Simulation summary

Crystal  Case  Functional  Remark  Electron affinity (EA) [eV]
Bi$_3$AsSe$_3$Te$_3$  ultrathin sheet  HSE06  doubtful  4.66
WSe$_2$ (tungsten diselenide)  ultrathin sheet, under an in-plane biaxial strain of +1%  HSE06@PBE  -  3.37